DFT results

We ran rev-vdW-DF2//r²SCAN+rVV10 on WF6 adsorbed on a full inhibitor layer of acetic acid (bound by AcOH + OH* → C2H3O2* + H2O; 3.4 per nm²) on a-SiO₂ with an OH site density of 4.1 sites/nm² (1.45 nm² cell) (remark: not checked against measurements; one patch of a glass that a learned potential made; the slab has a lower form) and found that its adsorption energy of the intact molecule, negative when bound is -0.32 eV.
When HfCl4 adsorbed on a full inhibitor layer of benzenethiol (bound by PhSH → C6H5* + S* + ½ H2; 2.0 per nm²), less one molecule per cell, on pristine W(110) (1.48 nm² cell) is calculated with rev-vdW-DF2//r²SCAN+rVV10 (remark: not checked against measurements), the adsorption energy of the intact molecule, negative when bound is -2.38 eV.
We ran HSE06-D3(BJ)//r²SCAN+rVV10 on tetrakis(dimethylamido)titanium adsorbed on a full inhibitor layer of acetic acid (bound by AcOH + NH2* → C2H3O2* + NH3; 4.3 per nm²) on amorphous Si3N4 with 4.3 NH2 and 4.3 NH per nm² (1.16 nm² cell) (remark: not checked against measurements; one patch of a glass that a learned potential made; the slab has a lower form) and found that its adsorption energy of the intact molecule, negative when bound is -0.84 eV.
When MoCl5 adsorbed on a full inhibitor layer of bis(dimethylamino)dimethylsilane (bound by SiMe2(NMe2)2 + H* → SiC4H12N* + C2H7N; 1.8 per nm²) on a-Al₂O₃ with an OH site density of 7.2 sites/nm² (1.11 nm² cell) is calculated with HSE06-D3(BJ)//r²SCAN+rVV10 (remark: not checked against measurements; it binds more strongly between the inhibitors; one patch of a glass that a learned potential made; the slab has a lower form), the adsorption energy of the intact molecule, negative when bound is -0.66 eV.
When (cyclopentadienyl)tris(dimethylamido)hafnium adsorbed on a full inhibitor layer of (dimethylamino)trimethylsilane (bound by SiMe3(NMe2) → SiC5H14N* + ½ H2; 1.9 per nm²), less one molecule per cell, on pristine Ru(0001) (1.57 nm² cell) is calculated with optB88-vdW//r²SCAN+rVV10 (remark: not checked against measurements), the adsorption energy of the intact molecule, negative when bound is -1.86 eV.
We ran rev-vdW-DF2//r²SCAN+rVV10 on tricarbonyl(1,3-cyclohexadiene)ruthenium adsorbed on a full inhibitor layer of butylphosphonic acid (bound by BuPO3H2 → PC4H10O3* + ½ H2; 5.6 per nm²) on bare (100) face of TiN (1.78 nm² cell) (remark: not checked against measurements; its electronic state is in doubt) and found that its adsorption energy of the intact molecule, negative when bound is -0.32 eV.
When H2O adsorbed on a full inhibitor layer of butanethiol (bound by BuSH + OH* → C4H9S* + H2O; 3.3 per nm²) on a-HfO₂ with an OH site density of 6.7 sites/nm² (1.19 nm² cell) is calculated with r²SCAN+rVV10 (remark: this method missed its lab check on layers' densities and losses; one patch of a glass that a learned potential made), the adsorption energy of the intact molecule, negative when bound is -0.71 eV.